First-principles data

Within PBEsol, tetragonal Pb2HgS2Te (space group I-4m2, no. 119) is found to have an electron band mass of 0.81 m₀.
orthorhombic CdZn4S2Se3 (space group Imm2, no. 44) (-3% biaxial strain in (100), no Poisson relaxation) was studied in PBEsol, where its electron band mass equals 0.12 m₀.
trigonal CaSnTeO6 (space group P312, no. 149) (uniaxial strain ∥ [1-100]: +2%) was studied in SG4, where its electron band mass equals 0.41 m₀.
triclinic C10H5Cl2NO2 (space group P-1, no. 2) (pressurized to 2 GPa) was studied in r²SCAN-L (remark: doubtful), where its electron band mass equals 6.98 m₀.
rhombohedral Ga2B2P3Sb (space group R3m, no. 160) (biaxially strained by +1.5% in the (0001) plane) was studied in r²SCAN, where its electron band mass equals 0.21 m₀.
C16H30Si2 (space group P-1) (at 1.5 GPa) was studied in LDA (remark: doubtful), where its electron band mass equals 4.11 m₀.
PAt3 (space group R-3) was studied in rev-vdW-DF2 (remark: doubtful), where its electron band mass equals 0.24 m₀.
Within HSEsol, monoclinic Ag3CrH6 (space group C2/m, no. 12) (remark: doubtful) is found to have an electron band mass of 0.27 m₀.
Within LDA, tetragonal CsLi2Cl3 (space group P-4m2, no. 115) is found to have an electron band mass of 0.64 m₀.
Within PBEsol, tetragonal Nb4Ir4Ga2BiSb (space group I-4, no. 82) ([110], [001] shear strain component = +6.75%) (remark: doubtful) is found to have an electron band mass of 0.25 m₀.
triclinic MgGe2O5 (space group P-1, no. 2) was studied in PBEsol, where its electron band mass equals 0.31 m₀.
Within r²SCAN+D3(BJ), triclinic C14H10N4O4 (space group P-1, no. 2) (uniaxial strain ∥ [100]: -1.6%) is found to have an electron band mass of 3.49 m₀.
Within LAK, perovskite cesium calcium hydride is found to have an electron band mass of 0.47 m₀.
rhombohedral In3Al2P5 (space group R3m, no. 160) (biaxially strained by -2% in the (11-20) plane) was studied in PBEsol, where its electron band mass equals 0.39 m₀.
Within r²SCAN+D3(BJ), C8H6N2O2Se4 (space group P-1) (remark: doubtful) is found to have an electron band mass of 0.68 m₀.
monoclinic scandium oxide (space group C2/m, no. 12) was studied in r²SCAN, where its electron band mass equals 2.57 m₀.
Within r²SCAN+rVV10, SbPbF7 (space group P-1) (at 4 GPa) is found to have an electron band mass of 1.09 m₀.
C7H5N3S6 (space group P-1) was studied in rVV10 (remark: doubtful), where its electron band mass equals 2.18 m₀.
triclinic C12H4F4Cl2Se2 (space group P-1, no. 2) was studied in r²SCAN+D3(BJ)-ATM (remark: doubtful), where its electron band mass equals 4.98 m₀.
Within PBEsol, cubic RbPbRhF6 (space group F-43m, no. 216) (pressurized to 4 GPa) is found to have an electron band mass of 0.85 m₀.
monoclinic Si2GeC3 (space group Cm, no. 8) was studied in GFN1-xTB (tight binding), where its electron band mass equals 0.73 m₀.
Within HSE06, orthorhombic Ga2BN3 (space group Imm2, no. 44) is found to have an electron band mass of 0.30 m₀.
Within PBEsol, monoclinic BeCuGaS3 (space group Cc, no. 9) is found to have an electron band mass of 0.24 m₀.
Bi2Si2O7 (space group C2/m) (-0.5% biaxial strain in the (001) plane) was studied in PBEsol, where its electron band mass equals 0.70 m₀.